compound & space group & method & result \\
\hline
In$_3$Rh$_4$Sc(1 0 0) surface & I4/mmm, tetragonal & LDA & surface energy 1.60 J/m^2 \\
BiGd$_{12}$Nb$_3$O$_{28}$ & C2/m, monoclinic & r2SCAN & volume per atom 13.8 Å³ per atom \\